Computed values

- BaTi8NbGa26AlO5 (space group I4mm): DFT (r2SCAN) ΔHf -0.85 eV atom⁻¹
- Na2Mo3O10 (space group C2/c): DFT (r2SCAN) net spin moment 0.00 μB/atom
- Bi4MgS7 (space group C2/m): HSE06 with spin-orbit coupling calculated electronic band gap 0.94 eV
- BiHf4Zr3O16 (space group P1): DFT (r2SCAN) shear modulus of elasticity 100 GPa, Young modulus 254 GPa